Simulation summary

Compound  Space group  Case  Functional  Result  lab value
SnCd3STe3  Pm  on the lattice of SnGe3STe3  HSE  theoretical band gap 0.0 eV  -
tetragonal MgCu2SiS4  #121  -  GGA-PBEsol  electron effective mass 0.23 electron masses  -
Heusler AlNi2Ta  -  +1% biaxial strain in (001), no Poisson relaxation  r2SCAN+rVV10  theoretical band gap 0.0 eV  unstrained AlNi2Ta (Heusler, Fm-3m): band gap 0 eV (a metal, no gap)
hexagonal Sc2GeTe  #194  uniaxial [11-20] strain of +2.4%  HSE  volume 24 Å³ per atom  -
tetragonal CuRu2Ta  #119  -  GGA-PBEsol  elastic Debye temperature 373.0 K  -
orthorhombic Al4PtAg5La2  #65  -  GGA-PBEsol  formation energy -0.4 eV per atom  -
tetragonal AlIn2Lu  #123  -  vdW-DF2  volume 25 Å³ per atom  -
hexagonal InHf2N  #194  +3% (11-20) biaxial strain  WC  density of states within about 0.2 eV of the Fermi level 0.374 states/eV per atom  -